Simulation summary

DD-r²SCANH gives the point defect $\mathrm{As_{Sc}}$ (site 1 of 2) in Y$_3$ScO$_6$ [R$\bar{3}$, No. 148] (1/4 substitution) a theoretical widest band gap in the vicinity of the Fermi level of 5.087 eV and a theoretical energy of the lowest unoccupied state relative to the highest occupied state of 5.087 eV.
DD-RSH-CAM gives the point defect $\mathrm{S_{Se}}$ in BeCu$_2$SiSe$_4$ [I$\bar{4}$2m, No. 121] (1/16 substitution) a theoretical widest band gap in the vicinity of the Fermi level of 2.086 eV and a theoretical energy of the lowest unoccupied state relative to the highest occupied state of 2.086 eV.
PBEsol gives a neutral Ga vacancy (site 3 of 3) in InGa5P6 [P2] (24-atom cell) a theoretical widest band gap in the vicinity of the Fermi level of 1.069 eV and a theoretical energy of the lowest unoccupied state relative to the highest occupied state of 0.000 eV.
vdW-DF-cx gives the point defect $\mathrm{Bi_{Si}}$ in CaIrO3-type MgSiO$_3$ (1/6 substitution) a theoretical widest band gap in the vicinity of the Fermi level of 2.616 eV and a theoretical energy of the lowest unoccupied state relative to the highest occupied state of 0.000 eV. Measurements on undoped MgSiO3 (enstatite, Pbca) find a band gap of 8.8 eV (300 K, normal-incidence specular reflectance).